Simulation summary

1. O-vacancy–2H complex near the interface of a HfO2 overlayer on Si(001), in amorphous HfO2, 1.1 Å from interface 1, where the upper (001) face of Si meets HfO2: DFT-HSE06 (remark: one site in one model; not checked against measurements) binding energy (positive if bound) relative to 2 separate atoms of interstitial H 6.9 Å into the amorphous HfO2 (Fermi level at the VBM of Si) 0.55 eV, binding energy (positive if bound) relative to 2 separate atoms of interstitial H 6.9 Å into the amorphous HfO2 (Fermi level at mid-gap of Si) 0.55 eV, binding energy (positive if bound) relative to 2 separate atoms of interstitial H 6.9 Å into the amorphous HfO2 (Fermi level at the CBM of Si) 0.85 eV